Calculated properties

DFT-r2SCAN gives rutile-type ferrous fluoride a lowest zone-center optical phonon frequency (negative if imaginary) of 61.45 cm-1.

PET-OMat-S (machine-learned potential) predicts that trigonal PdPt₂ [P3̄m1, No. 164] (lattice parameters set to PdNi₂ values) has a lowest zone-center optical phonon frequency (negative if imaginary) of 113.3 cm-1.

WC gives tetragonal ordered In₀.₅Sc₀.₅N [P4/mmm, No. 123] a lowest zone-center optical phonon frequency (negative if imaginary) of 150.1 cm-1.

DFT-PBEsol predicts that CaMgZn4As4 [P2/m] (+2.25% shear strain between [100] and [010]) has a lowest zone-center optical phonon frequency (negative if imaginary) of 59.57 cm-1.

GFN1-xTB (tight binding) predicts that monoclinic B₃N₂P [Cm, No. 8] has a lowest zone-center optical phonon frequency (negative if imaginary) of 227.0 cm-1.

DFT-r2SCAN predicts that hexagonal ordered Ta₀.₈Nb₀.₂C [P6̄m2, No. 187] has a lowest zone-center optical phonon frequency (negative if imaginary) of 41.36 cm-1.

PET-OMat-S (machine-learned potential) predicts that SnPb2Ge3 [I-4m2] has a lowest zone-center optical phonon frequency (negative if imaginary) of 35.42 cm-1.

PET-OMAD-S+D3(BJ) (machine-learned potential) gives tetragonal Ga₂AlPAs₂ [I4̄m2, No. 119] a lowest zone-center optical phonon frequency (negative if imaginary) of 70.48 cm-1.

DFT-r2SCAN gives ThNi2Ge2 [I4/mmm] a lowest zone-center optical phonon frequency (negative if imaginary) of 42.11 cm-1.

When unstrained GaN (P63mc) is measured, the electronic permittivity is 5.3. When unstrained GaN (hexagonal, P63mc) is measured, the refractive index is 2.33 (at 1240 nm, at 1 eV). DFT-PBEsol predicts that wurtzite gallium(III) nitride [P6₃mc, No. 186] (under uniaxial strain of -1% in the [0001] direction) has a lowest zone-center optical phonon frequency (negative if imaginary) of 136.2 cm-1, a mean high-frequency relative permittivity of 5.818 and an orientationally averaged refractive index in the long-wavelength limit of 2.412.

DFT-r2SCAN gives Sc3C2F [P-3m1] a lowest zone-center optical phonon frequency (negative if imaginary) of 90.67 cm-1.

PET-OMAD-S (machine-learned potential) predicts that orthorhombic CdHgZnTe₃ [Imm2, No. 44] has a lowest zone-center optical phonon frequency (negative if imaginary) of 24.69 cm-1.

DFT-PBE gives MoTiN2 [R-3m] a lowest zone-center optical phonon frequency (negative if imaginary) of 124.5 cm-1.

MACE-MPA-0 (machine-learned potential) predicts that rhombohedral NbRu₃O₈ [R3̄, No. 148] has a lowest zone-center optical phonon frequency (negative if imaginary) of -157.6 cm-1.

PET-OMat-S (machine-learned potential) gives tetragonal FeRh₂Pd [P4mm, No. 99] a lowest zone-center optical phonon frequency (negative if imaginary) of 97.10 cm-1.

DFT-PBE gives zinc-blende ZnSe ((001) plane strained biaxially by +3%) a lowest zone-center optical phonon frequency (negative if imaginary) of 200.3 cm-1.